formula & space group & system & method & remark & result \\
\hline
non-crystalline In–Ga–Zn oxide with [In]:[Ga]:[Zn] = 2:3:1 & - & O atom (neighbours Ga at 1.92 Å (which has 4 O), Ga at 1.93 Å (4 O), Zn at 2.22 Å (4 O), Zn at 2.25 Å (4 O); 1.72 Å from the defect) at an O vacancy (charge +2; the missing O was bonded to 2 Ga and 1 Zn; nearest metals Ga at 2.0 Å, Zn at 2.1 Å, Zn at 2.7 Å, Ga at 3.2 Å and Ga at 3.2 Å) & r2SCAN & not checked against measurements; a learned potential made the glass; includes a lasting rearrangement of the glass; without the cell's charged background, about 0.2 eV higher per unit of positive charge; with the core hole its sign may differ & initial-state O 1s binding-energy shift (relative to its element's mean in the defect-free film) 1.32 eV; initial-state O 1s binding-energy shift (relative to the same atom without the defect) 1.05 eV \\
HfO₂:(Mg,Ta) in the polar Pca2₁ phase, on 6.25% and 12.5% of cation sites respectively & - & unstressed, one Hf₂₆Ta₄Mg₂O₆₄ SQS, +P to −P along the lowest unconstrained path located, 32 f.u. switched & r2SCAN+rVV10 & not checked against measurements; the saddle is unconfirmed & switching barrier 53.8 meV per formula unit \\
beta-silicon nitride & - & nearest-neighbor C_Si–V_N pair, N site, CN = 3 (Si), d_avg = 1.74 Å, M = 1 μB (q = 0), 0 μB (q = -1), metastable at q = 0 & HISS & this method missed its lab check & transition level above valence band (0/-1) 4.20 eV; transition level below conduction band (0/-1) 2.43 eV \\
Ge on Ta's site in amorphous Ta39Al14N47 & - & mean over sites & PBEsol on r2SCAN geometries & not checked against measurements; a learned potential made the glass & substitution energy (against bulk Ge and bulk Ta) 2.49 eV \\
vanadium monocarbide & Fm3̄m, #225 & O trapped at a vacancy of V & RPBE on rescaled r2SCAN geometries & not checked against measurements; run without spin, though r2SCAN would give the crystal moments; the lone vacancy reconstructs, with host C displaced off the lattice sites & log10 of the vacancies per host atom needed to trap half of the O (100 °C) -41.8; log10 of the vacancies per host atom needed to trap half of the O (400 °C) -22.8; log10 of the vacancies per host atom needed to trap half of the O (800 °C) -14.0 \\
diamond cubic silicon & Fd3̄m, #227 & nearest-neighbor Au_Si–Naᵢ pair, charge +1, spin 1/2, about Cs symmetry, nucleus: Si with 4 Si at 2.35 to 2.47 Å and 1 Na at 2.77 Å, 4.46 Å from the atom with the most spin, mean of 2 alike & r2SCAN on HSE06 geometries & the ground state is unsure; the isotropic part lacks core polarization & isotropic ²⁹Si hyperfine coupling a -11.0 MHz; axial ²⁹Si hyperfine coupling b (A∥ = a + 2b) -2.51 MHz \\
pristine (101) facet of anatase TiO₂ & - & intact adsorbed MoOCl4, θ = 0.86 nm⁻² & r2SCAN on r2SCAN+rVV10 geometries & partly dissociated, with a bond stretched by over 18%; at best metastable, as a reacted form is lower & shift of the vacuum level by the adsorbate (relative to the adsorbate-free surface) 0.50 eV \\
Na₂Si₂O₅ with an amorphous structure & - & reaction Na-O + H2 → Na-H + H-O of one molecule with one Na-O bond, single typical site, bond length 2.23 Å, first shell of target Na: 5 O, of leaving O: 1 Si and 3 Na, angles to the bond at O: 97°, 97°, 134° & r2SCAN+rVV10 & this method missed its lab check on reaction energies; a learned potential made the glass; other bonds change too; the search is unsure in glasses with a metal; the attacked bond doesn't fully break & free energy of reaction (each gas at 1 bar, 25 °C) 2.08 eV; free energy of reaction (each gas at 1 bar, 400 °C) 2.56 eV; free energy of reaction (each gas at 1 bar, 900 °C) 3.19 eV \\
gas-phase abstraction Ti(CH3)2Cp2 + CH3 → Ti(CH2)(CH3)Cp2 + CH4 & - & - & transition-state theory with Eckart tunneling on ωB97M-V//ωB97X-D3(BJ) & not checked against measurements & log10 of the rate constant in cm³ molecule⁻¹ s⁻¹ (100 °C, high-pressure limit) -18.5; log10 of the rate constant in cm³ molecule⁻¹ s⁻¹ (200 °C, high-pressure limit) -17.5; log10 of the rate constant in cm³ molecule⁻¹ s⁻¹ (300 °C, high-pressure limit) -16.7; log10 of the rate constant in cm³ molecule⁻¹ s⁻¹ (400 °C, high-pressure limit) -16.2 \\
elementary step SiH₃CH₃* → SiH₂CH₃* + H* on NiSi(111) (Ni/Si termination, CH₂CHCH₂ precoverage 1.7 nm⁻²) & - & supercell area of 1.16 nm² & harmonic transition-state theory on optB88-vdW//rev-vdW-DF2 & the same calculation in rev-vdW-DF2 missed its lab check on clean surfaces' barriers & log10 of the forward rate constant in s⁻¹ (200 °C) 10.2; log10 of the forward rate constant in s⁻¹ (300 °C) 10.5; log10 of the forward rate constant in s⁻¹ (400 °C) 10.6; log10 of the backward rate constant in s⁻¹ (300 °C, per site at unit coverages) 1.5; log10 of the reaction probability per collision from the gas (300 °C, if the layer doesn't block it) -0.8 \\
gas-phase protolysis Ti(N(CH3)2)3Cp + HCl → Ti(N(CH3)2)3Cl + CpH & - & - & r2SCAN-D4//ωB97X-D3(BJ) & the same calculation in ωB97M-V missed its lab check on transition metals' reaction enthalpies & reaction enthalpy at 298 K -59.6 kJ/mol \\
a-HfO₂ (6.7 OH/nm²) & - & surface Hf atom (bonded to 6 O, and to N of the adsorbate; 3.2 Å below the adsorbate-free surface's top heavy atom) beside intact adsorbed SiH2(NMe2)2, θ = 0.84 nm⁻² & r2SCAN+rVV10 & one small patch, and a learned potential made the glass & shortest bond length Hf-O 2.02 Å; longest bond length Hf-O 2.29 Å; bond length Hf-N (to the adsorbate) 2.64 Å \\
rutile stannic oxide & P4₂/mnm, #136 & Ir_Sn, charge +1, spin 1, about D2h symmetry, nucleus: Sn with 6 O at 2.06 to 2.08 Å, 5.87 Å from the atom with the most spin, mean of 4 alike & HSE06 & - & net spin on the atom (in its Voronoi cell) 0.000 electrons \\
interstitial Rh in amorphous GeO₂ & - & charge state +2, E_F at midgap, averaged over the lowest-energy site of each cell & r2SCAN & not checked against measurements; a learned potential made the glass & solution energy (against bulk Rh) 2.31 eV; solution energy (against a free Rh atom) -3.10 eV \\
amorphous indium zinc oxide with an atomic In:Zn ratio of 2:1 & - & In atom (bonded to 6 O; 3.99 Å from the defect) at an O vacancy holding one H (charge -1; as H on metal; the missing O was bonded to 3 In and 1 Zn; nearest metals In at 1.8 Å, In at 2.3 Å, Zn at 2.7 Å, In at 3.7 Å and In at 3.8 Å) & LAK on r2SCAN geometries & such values missed their lab check, which had only other elements; a learned potential made the glass; it may ionize in a larger cell; metals trap two of the electrons, and in HSE06 such forms are almost never as stable as charge +1 & quadrupole coupling C_Q of ¹¹⁵In 193 MHz \\
N_O defect near the interface between amorphous Al₂O₃ and the amorphous InGaZnO₄ beneath it & - & 0.4 Å from interface 2 in a-Al₂O₃, coordinated by 2 Al and 2 In & HSE06 & one site in one model; includes a wider rearrangement of the stack; an unsure charge correction; this method missed its lab check & transition level above valence band of amorphous Al2O3 (+4/+2) 1.74 eV; transition level below conduction band of amorphous Al2O3 (+4/+2) 3.70 eV \\
wurtzite cadmium selenide & - & Liᵢ & DD-RSH-CAM & - & distance from the Li atom to its nearest neighbour, Se (charge +1) 2.65 Å \\
bromine transfer from adsorbed SiBrCl₂ to the Si-terminated HfSi(210) surface (b < c < a setting) to form adsorbed SiCl₂ & - & - & harmonic transition-state theory on optB88-vdW//rev-vdW-DF2 & the same calculation in rev-vdW-DF2 missed its lab check on barriers & log10 of the forward rate constant in s⁻¹ (200 °C) 12.2; log10 of the forward rate constant in s⁻¹ (300 °C) 12.3; log10 of the forward rate constant in s⁻¹ (400 °C) 12.3; log10 of the backward rate constant in s⁻¹ (300 °C, per site at unit coverages) 9.3 \\
hafnium orthosilicate & I4₁/amd, #141 & nearest-neighbor Al_Si–Ti_Hf pair, charge +2, spin 3/2, about C1 symmetry, nucleus: O with 1 Al at 1.81 Å and 2 Hf at 2.20 to 2.37 Å, with the most spin & r2SCAN on HSE06 geometries & in a test radical the isotropic part was over 25% off the all-electron value & isotropic ¹⁷O hyperfine coupling a -27.9 MHz; axial ¹⁷O hyperfine coupling b (A∥ = a + 2b) -35.5 MHz \\
hexagonal lanthana & P3̄m1, #164 & C_O, N↑ − N↓ equivalent to 1 μB at q = +1 and 2 μB at q = 0, higher-lying local minimum at q = +1 & HISS & one charge is never the lowest (negative U); a lower electronic state was found; this method missed its lab check & transition level above valence band (+1/0) 2.30 eV; transition level below conduction band (+1/0) 3.60 eV \\
amorphous In-Ga-Zn oxide (In:Ga:Zn = 1:4:1) & - & H atom (neighbours Ga at 1.56 Å (which has 3 O); nearest O at 2.66 and 2.74 Å; H at 2.25 Å) at an O vacancy holding two H (charge 0; as two H on metals; the missing O was bonded to 1 In, 1 Ga and 1 Zn; nearest metals Ga at 1.7 Å, Zn at 2.1 Å, In at 2.3 Å, Ga at 3.3 Å and Ga at 3.7 Å) & LAK on r2SCAN geometries & such values missed their lab check, which had only other elements; a learned potential made the glass & quadrupole coupling C_Q of ²H 0.074 MHz; field-gradient asymmetry η 0.14 \\
bare α-Al2O3(0001) & - & Co atom (bonded to 5 C and Co) of intact adsorbed dicobalt hexacarbonyl tert-butylacetylene, coverage 0.73 per nm² & r2SCAN ΔSCF on r2SCAN+rVV10 geometries & its lab check passed, but had no case like this; its calibration, in a metal, may not carry over; a bond of the surface opens; less sure for a transition metal in a compound & core-level Co 2p3/2 binding energy (from the vacuum level of the adsorbate-free surface, calibrated to one measured line) 786.87 eV \\
short-circuited TiN(111)/Hf₀.₅Zr₀.₅O₂(001)/TiN(111) capacitor with a polar Pca2_1 film and Ti-terminated electrodes & - & 8 cation planes thick, ordered alloy, rock-salt TiN strained to fit the film, abrupt single-domain model, polarization counted from cubic fluorite, with Zr in place of all the outermost cations at its top interface, at the top electrode & r2SCAN+rVV10 & this method missed its lab check; electrons in the film probably pin an interface's barrier; includes any change in the interface's bonding & change in the electron barrier on polarization switching (pointing away from the electrode minus toward it) 0.63 eV \\
quartz-type germania & - & S diffusing interstitially, path: the lowest for long-range travel, charge +2 & r2SCAN & not checked against measurements & migration barrier 1.13 eV \\